DFT results

According to N12, Ti3Al (trititanium aluminide) in #194 ((11-20)-plane biaxial strain: +0.5%) has a strain energy of 0.342 meV/atom and a half-trace of the in-plane stress tensor (compression negative) of 1.016 GPa. At the DFT (LDA) level, BaCo2Si in #194 ((0001)-plane biaxial strain: -2.4%) (remark: doubtful) shows a strain energy of 16.87 meV/atom and a half-trace of the in-plane stress tensor (compression negative) of -6.164 GPa. According to rev-vdW-DF2, Ge2BiSc3Te8 in #6 (+1.5% [010] uniaxial strain, lateral dimensions fixed) has a strain energy of 1.364 meV/atom and an axial stress under uniaxial loading (tensile positive) of 1.013 GPa. According to hybrid DFT (HSE06), BaSrRhH5 in #44 (+1.2% axial strain in the [100] direction) has a strain energy of 0.235 meV/atom and an axial stress under uniaxial loading (tensile positive) of 0.564 GPa. At the hybrid DFT (HSE06) level, Ba6MoWO12 in R-3 (-2% biaxial strain in the (10-10) plane) (remark: doubtful: two programs disagree under PBEsol) shows a strain energy of 6.128 meV/atom. At the PET-OMAD-S (machine-learned potential) level, Mo10B4AsP in #97 (+2% axial strain in the [100] direction) shows a strain energy of 3.771 meV/atom and an axial stress under uniaxial loading (tensile positive) of 5.016 GPa. According to SG4, BaSi2 (barium disilicide) in #212 (+2.4% (001) biaxial strain, out-of-plane dimension fixed) has a strain energy of 10.99 meV/atom and a half-trace of the in-plane stress tensor (compression negative) of 2.906 GPa. At the rev-vdW-DF2 level, WMoSSe2Te in #156 ((0001)-plane biaxial strain: +2%) shows a strain energy of 10.44 meV/atom and a half-trace of the in-plane stress tensor (compression negative) of 3.864 GPa. At the PET-OMat-S (machine-learned potential) level, MnB (manganese monoboride) in #63 ((010)-plane biaxial strain: -1.6%) shows a strain energy of 6.608 meV/atom and a half-trace of the in-plane stress tensor (compression negative) of -7.713 GPa. According to EAM (force field), Pd3Cu3Au2 in Cmmm (+1% biaxial strain in the (001) plane) has a strain energy of 0.921 meV/atom and a half-trace of the in-plane stress tensor (compression negative) of 0.993 GPa. According to SevenNet-l3i5 (machine-learned potential), LuBiO2 in #166 (+1.5% axial strain in the [0001] direction) has a strain energy of 2.928 meV/atom and an axial stress under uniaxial loading (tensile positive) of 3.563 GPa. According to MACE-MPA-0 (machine-learned potential), orthorhombic bismuth selenide ((001)-plane biaxial strain: +1.5%) has a strain energy of 1.793 meV/atom and a half-trace of the in-plane stress tensor (compression negative) of 0.616 GPa. According to PET-OMAD-S (machine-learned potential), TiNb15 in Pm-3m (+2.4% biaxial strain in the (110) plane) has a strain energy of 5.898 meV/atom and a half-trace of the in-plane stress tensor (compression negative) of 2.338 GPa. According to DFT (PBEsol), Na2Ba2UO2S4 in #2 (+4.5% (001) biaxial strain, out-of-plane dimension fixed) has a strain energy of 23.96 meV/atom and a half-trace of the in-plane stress tensor (compression negative) of 3.319 GPa. According to PET-OMat-S (machine-learned potential), La2Ni3ZnSb4 in #115 (+1% axial strain in the [110] direction) has a strain energy of 0.514 meV/atom and an axial stress under uniaxial loading (tensile positive) of 0.748 GPa. At the r2SCAN+D3(BJ)-ATM level, Pd4Cu3Sn2 in C2/m (+2% biaxial strain in the (100) plane) (remark: doubtful) shows a strain energy of 9.246 meV/atom.